First-principles data

* Mo–CH2CHCH bond cleavage in adsorbed Mo(CH2CHCH), giving Mo* + CH2CHCH*, on Mo(110): harmonic transition-state theory on optB88-vdW//rev-vdW-DF2 (remark: the same calculation in rev-vdW-DF2 missed its lab check on barriers) log10 of the forward rate constant in s⁻¹ (200 °C) 8.8, log10 of the forward rate constant in s⁻¹ (300 °C) 9.4, log10 of the forward rate constant in s⁻¹ (400 °C) 9.9, log10 of the backward rate constant in s⁻¹ (300 °C, per site at unit coverages) 7.0
* the reaction Ru(EtCp)(dmpd)* → Ru(dmpd)* + (EtCp)* on Ru(0001) precovered with 0.6 (EtCp) per nm², 1.59 nm² cell, dmpd: 2,4-dimethylpentadienyl: harmonic transition-state theory on r2SCAN+rVV10//rev-vdW-DF2 (remark: the same calculation in rev-vdW-DF2 missed its lab check on clean surfaces' barriers; DFT didn't follow the whole path; the saddle is mainly another motion than the bond's breaking; may be too fast, as any rise to the separated fragments isn't counted) log10 of the forward rate constant in s⁻¹ (200 °C) 2.4, log10 of the forward rate constant in s⁻¹ (300 °C) 4.3, log10 of the forward rate constant in s⁻¹ (400 °C) 5.6